Computed values

La2PdCuGe2 (P-6m2, no. 187); r2SCAN+SOC; volume: 23 Å³/atom
SrI2 (strontium iodide) (R-3m, no. 166); GW (G0W0 from PBE); computed Eg (direct): 5.806 eV
Ga2AlBP4 (P3m1, no. 156); vdW-DF3-opt1; computed bandgap: 0.6 eV
RhAsS (Pmn21); r2SCAN; lattice parameter a: 3.661 Å; unit-cell parameter b: 4.743 Å; cell length c: 5.816 Å; density ρ: 6.903 g/cm³; mean nearest-neighbour distance: 2.338 Å; average distance d_avg from S to the 4 nearest atoms: 2.396 Å [measured: RhAsS (pyrite-type derivative): density = 7.22 g/cm³ (298 K, X-ray density)]
MgSnPAs (R3m, no. 160); r2SCAN; volume: 26 Å³/atom
MgRh2NiC (P4/mmm, no. 123); PBEsol; heat of formation: -0.3 eV atom⁻¹
LaSc2AlN4 (Pmmm, no. 47); HSE06; computed Eg (direct): 0.729 eV; mh* (harmonic average over directions): 0.584 m_0
Zn2Cd3S3Se2 (R3m); PBEsol; frequency of the lowest Γ-point optical mode (negative values denote imaginary frequencies): 25.33 cm^-1
TiNb2WN4 (Pmm2, no. 25); r2SCAN; volume: 10 Å³/atom
Na3LuI6 (R3); PBEsol; elastic-constant Debye temperature TD: 114.1 K
LiCa4B3N6 (Im-3m); PBEsol (remark: without LO-TO splitting); highest optical phonon frequency at Γ: 1735 cm^-1
MgCu2GeTeSe3 (Cm, no. 8); PET-OMAD-S (machine-learned potential); volume: 24 Å³/atom
ZnInGaSe2STe (P1, no. 1); HSE06; frequency of the lowest Γ-point optical mode (negative values denote imaginary frequencies): 65.78 cm^-1
Sr2OI2 (Ibam, no. 72); HSE06+BSE; n at 589 nm including e–h interaction: 2.132
Ta2WB6 (R-3m, no. 166); LDA (VWN); DOS within ~0.4 eV of EF: 0.361 states/eV per atom
TiMoN2 (Pmmn, no. 59); r2SCAN; electron-phonon coupling strength λ: 0.158; electron mean free path at 300 K: 14.68 nm
YbAgRuSi2 (F222, no. 22); r2SCAN; alloy formation enthalpy from the I4/mmm parent compounds YbRu2Si2 and YbAg2Si2: 123.3 meV per atom
Ba2Au (P-3m1, no. 164); optB86b-vdW; volume: 47 Å³/atom
Ta2GaB (P63/mmc); PET-OMat-S (machine-learned potential) (remark: without LO-TO splitting); highest optical phonon frequency at Γ: 687 cm^-1
Sc2HfTe4 (Cmmm, no. 65); HSE06; incompressibility: 52 GPa
ZnN6 (P21/c, no. 14), biaxially strained by +0.5% in the (100) plane; rVV10; volume: 14 Å³/atom
RbLi7O4 (P-43m, no. 215); PBEsol; volume: 11 Å³/atom
Zn3Se2Te (C222); PBE0-1/3+SOC; computed Eg (direct): 2.215 eV
Rb2PdTeSe (Imm2, no. 44); TASK (remark: doubtful); mh* (harmonic average over directions): 1.285 m_0